Q: What does r²SCAN+rVV10 give for a surface Ta atom (bonded to 10 Ta, and to 2 C and W of the adsorbate; 0.1 Å above the adsorbate-free surface's top heavy atom) beside reacted W(CO)6 (split into C5O5W (on Ta) and CO (on Ta)) on clean Ta(110) surface (areal coverage of 0.81 per square nanometer) (remark: other products may be lower)?
A: The shortest bond length Ta-Ta is 2.83 Å, the longest bond length Ta-Ta is 3.63 Å, the shortest bond length Ta-C (to the adsorbate) is 2.10 Å, the longest bond length Ta-C (to the adsorbate) is 2.49 Å and the bond length Ta-W (to the adsorbate) is 2.82 Å.